Within HSE06, a manganese-on-aluminum substitution (Mn_Al) in 2H-aluminum nitride (charge +1, spin 3/2, about Cs symmetry, nucleus: Al with 4 N at 1.87 to 1.95 Å, 3.08 Å from the atom with the most spin) (remark: the isotropic part lacks core polarization) is found to have an a_iso(²⁷Al) of 5.24 MHz and a ²⁷Al anisotropic hyperfine constant b (A∥ = a + 2b) of 0.84 MHz.
Within DD-PBE0 on HSE06 geometries, the calcium-silicon pair (Ca_Al–Si_Al) in α-aluminium oxide (charge +1, spin 1/2, about C1 symmetry, nucleus: Al with 6 O at 1.80 to 2.18 Å, 2.18 Å from the atom with the most spin) (remark: the isotropic part lacks core polarization) is found to have an a_iso(²⁷Al) of -26.2 MHz and a ²⁷Al anisotropic hyperfine constant b (A∥ = a + 2b) of 0.55 MHz.